Calculated properties

Ti2Rh (I4/mmm) | r²SCAN (remark: not checked against measurements) | total Fermi surface area, summed over both spins 20.4 Å⁻² | ⟨v_F⟩ 4.89 ×10⁵ m/s | DOS at E_F 0.397 states/(eV atom)
AlB2-type VB2 (P6/mmm) | TASK (remark: not checked against measurements) | total Fermi surface area, summed over both spins 41.4 Å⁻² | ⟨v_F⟩ 5.86 ×10⁵ m/s | DOS at E_F 0.384 states/(eV atom)
Li2PdGa (F-43m) | r2SCAN + spin-orbit coupling (remark: not checked against measurements) | total Fermi surface area, summed over both spins 36.8 Å⁻² | ⟨v_F⟩ 9.70 ×10⁵ m/s | DOS at E_F 0.343 states/(eV atom)
delta′-Al3Li (#221) | r2SCAN + spin-orbit coupling (remark: not checked against measurements) | total Fermi surface area, summed over both spins 37.5 Å⁻² | ⟨v_F⟩ 13.0 ×10⁵ m/s | DOS at E_F 0.299 states/(eV atom)
Ca2MgPd2 (#71) | r²SCAN (remark: not checked against measurements) | total Fermi surface area, summed over both spins 21.3 Å⁻² | ⟨v_F⟩ 7.72 ×10⁵ m/s | DOS at E_F 0.413 states/(eV atom)
Hf2Ni2Sn (#127) | PBEsol (remark: not checked against measurements; the lattice has imaginary phonons at 295 K in one or more functionals) | total Fermi surface area, summed over both spins 18.4 Å⁻² | ⟨v_F⟩ 4.87 ×10⁵ m/s | DOS at E_F 0.411 states/(eV atom)
LiPdIn2 (#225) | r²SCAN (remark: not checked against measurements) | total Fermi surface area, summed over both spins 25.3 Å⁻² | ⟨v_F⟩ 12.2 ×10⁵ m/s | DOS at E_F 0.253 states/(eV atom)
AlB2-type ScB2 | TASK (remark: not checked against measurements) | total Fermi surface area, summed over both spins 27.9 Å⁻² | ⟨v_F⟩ 7.28 ×10⁵ m/s | DOS at E_F 0.249 states/(eV atom)
Li (Fm-3m) | HSE06 (remark: not checked against measurements) | total Fermi surface area, summed over both spins 31.8 Å⁻² | ⟨v_F⟩ 10.1 ×10⁵ m/s | DOS at E_F 0.432 states/(eV atom)
Re3N (P-6m2) | RPBE (remark: not checked against measurements) | total Fermi surface area, summed over both spins 35.5 Å⁻² | ⟨v_F⟩ 6.34 ×10⁵ m/s | DOS at E_F 0.446 states/(eV atom)
Pt2Mo-type VNi2 | r2SCAN + spin-orbit coupling (remark: not checked against measurements) | total Fermi surface area, summed over both spins 44.7 Å⁻² | ⟨v_F⟩ 4.09 ×10⁵ m/s | DOS at E_F 0.824 states/(eV atom)
B2 PdCu (Pm-3m) | HSE06 (remark: not checked against measurements) | total Fermi surface area, summed over both spins 24.7 Å⁻² | ⟨v_F⟩ 11.2 ×10⁵ m/s | DOS at E_F 0.182 states/(eV atom)